Calculated properties

We ran r²SCAN on Al2Ag10Sr (Fmmm, No. 69) and found that its volume is 18.8 Å3/atom.

We ran r²SCAN on Ga2Si2O7 (P-1, No. 2) and found that its ρ is 4.22 g/cm3, its energy relative to competing phases is 32 meV/atom and its cohesive energy (E_coh) is 5.74 eV atom⁻¹.

When double perovskite MoMnBa2O6 (Fm-3m, No. 225) is calculated with HSE06, the calculated band gap is 2.27 eV.

We ran r²SCAN on CdMgSi2P4 (I-4, No. 82) and found that its E_form is -0.41 eV atom⁻¹.

We ran r²SCAN on Hf3TiN4 (Cmmm) and found that its volume is 11.1 Å3/atom.

We ran r²SCAN on Ruddlesden-Popper Fe3Sr4O10 (remark: the magnetic order is undecided) and found that its magnetization M is 0.69 μ_B/atom.

When Ba2GeAs2 (P2_1/c, No. 14) is calculated with r²SCAN, the K_0 is 36 GPa.

We ran r²SCAN on In3Zr5Mg (P6_3/mcm, No. 193) and found that its E_form is -0.34 eV atom⁻¹.

We ran HSE06 on LiK2BO3 (C2, No. 5) and found that its calculated smallest direct gap is 5.54 eV.

When Rh13Ni3 (Amm2, No. 38) is calculated with r²SCAN, the magnetization M is 0.72 μ_B/atom.

We ran PBEsol on Ti3Co2Ga3 (P63/mcm) and found that its ρ is 7.06 g/cm3, its energy relative to competing phases is 146 meV/atom and its density of states at the Fermi energy is 1.42 per eV per atom.

We ran r2SCAN+rVV10 on BiRh2Li (Fm-3m, No. 225) and found that its K_0 is 149 GPa.

We ran HSE06 on Sr2OCN2 (Pnma, No. 62) and found that its calculated smallest direct gap is 5.06 eV.

We ran r²SCAN on BiAg3Te3 (2-1-13) (R-3, No. 148) and found that its ionization energy is 5.17 eV.

When AlGaCo2 (Fm-3m, No. 225) is calculated with r2SCAN with spin-orbit coupling, self-consistent, the magnetic anisotropy constant K (r²SCAN, self-consistent) is 0.19 MJ/m³ and the magnetocrystalline anisotropy energy per magnetic site in r2SCAN with self-consistent spin-orbit coupling is 0.028 meV.

Experiment gives As8S9 (P2/c) a density of 3.43 g/cm³ (alacranite, directly measured). When alacránite (As8S9) (P2/c) is calculated with HSE06+D3, the calculated smallest direct gap is 2.36 eV, the ρ is 3.72 g/cm3 and the energy relative to competing phases is 8 meV/atom.

When Nb14Ba13O42 (P-1, No. 2) is calculated with HSE06, the E (HSE06) is 265 GPa, the HSE06 shear modulus G is 105 GPa and the K_0 is 190.4 GPa.

When SnSc2O2 (I4/mmm, No. 139) is calculated with r²SCAN, the volume is 17.1 Å3/atom.

We ran r2SCAN+U on FeTlO3 (121) (Pnma, No. 62) and found that its ionization energy is 6.44 eV.

When Ti3FeNaO8 (Cm, No. 8) is calculated with r2SCAN+U, the K_0 is 186 GPa.

When SrIr2Si2 (I4/mmm) (no spin) is calculated with r²SCAN, the K_0 is 114 GPa.

We ran r²SCAN on Sc7Ge2Te2 (Imm2, No. 44) and found that its E_form is -0.91 eV atom⁻¹.

When Mn3AuN (Pm-3m) is calculated with r²SCAN, the E_form is -0.50 eV atom⁻¹.

We ran r²SCAN on MoYB4 (Pbam, No. 55) and found that its modulus of rigidity is 200 GPa and its Young's modulus E is 460 GPa.